DFT results

formula; space group; functional; remark; highest optical phonon frequency at Γ [cm⁻¹]
V2MoPd; P4/mmm; PET-OMAD-S (machine-learned potential); without LO-TO splitting; 297
Zr2Co2Al; P4/mbm; PET-OMat-S (machine-learned potential); without LO-TO splitting; 264
FePt2Ni; I-4m2; PET-OMat-S (machine-learned potential); without LO-TO splitting; 213
BaSc2As2; I4/mmm; PBEsol; without LO-TO splitting; 292